When Ba4Bi3LiO12 (space group Im-3m) is calculated with HSE06, the onset of strong absorption (10 per μm) is 3.753 eV, the reflectance at 589 nm is 13.33 %, the refractive index at 589 nm is 2.150, the extinction coefficient at 589 nm is 0.002, the refractive index at 193 nm is 2.128 and the extinction coefficient at 193 nm is 0.444. When Mg3CdS4 (space group P-43m) is calculated with HSE06, the onset of strong absorption (10 per μm) is 4.756 eV, the reflectance at 589 nm is 12.66 %, the refractive index at 589 nm is 2.104, the extinction coefficient at 589 nm is 0.000, the refractive index at 193 nm is 2.615 and the extinction coefficient at 193 nm is 0.856. When AlKSe2 (space group I4/mcm) ((001)-plane biaxial strain: +2.4%, cell clamped out of plane) is calculated with HLE17, the onset of strong absorption (10 per μm) is 4.486 eV, the reflectance at 589 nm is 12.83 %, the refractive index at 589 nm is 2.116, the extinction coefficient at 589 nm is 0.000, the refractive index at 193 nm is 2.464 and the extinction coefficient at 193 nm is 1.652. When ordered Hf0.75Zr0.25S1.75Se0.25 (space group P3m1) is calculated with HSE06+D3(BJ), the onset of strong absorption (10 per μm) is 2.551 eV, the reflectance at 589 nm is 28.55 %, the refractive index at 589 nm is 3.295, the extinction coefficient at 589 nm is 0.003, the refractive index at 193 nm is 2.672 and the extinction coefficient at 193 nm is 1.648. We ran DD-r2SCANH on BaPb2Te3 (space group P-3m1) ((0001)-plane biaxial strain: -1%) and found that its onset of strong absorption (10 per μm) is 2.414 eV, its reflectance at 589 nm is 38.87 %, its refractive index at 589 nm is 4.310, its extinction coefficient at 589 nm is 0.068, its refractive index at 193 nm is 0.922 and its extinction coefficient at 193 nm is 1.222. When KNbO6Sc2 (space group R3) is calculated with r²SCAN, the onset of strong absorption (10 per μm) is 4.220 eV, the reflectance at 589 nm is 13.75 %, the refractive index at 589 nm is 2.179, the extinction coefficient at 589 nm is 0.000, the refractive index at 193 nm is 2.280 and the extinction coefficient at 193 nm is 1.234. In experiments on unstrained SrO (Fm-3m), the refractive index is 1.87 (average index). When SrO (space group P63/mmc) (+2% biaxial strain in the (11-20) plane) is calculated with HSE06, the onset of strong absorption (10 per μm) is 5.168 eV, the reflectance at 589 nm is 8.942 %, the refractive index at 589 nm is 1.853, the extinction coefficient at 589 nm is 0.000, the refractive index at 193 nm is 2.236 and the extinction coefficient at 193 nm is 0.403. We ran TASK on Hg2ZnSeTe2 (space group P3m1) (at 6 GPa) and found that its onset of strong absorption (10 per μm) is 2.035 eV, its reflectance at 589 nm is 30.13 %, its refractive index at 589 nm is 3.329, its refractive index at 193 nm is 2.146 and its extinction coefficient at 193 nm is 1.885.